Within DFT (PBEsol), the calcium silver antimonide Ca<sub>2</sub>AgSb [Fm-3m, No. 225] is found to have an E<sub>f</sub> of -0.69 eV atom⁻¹.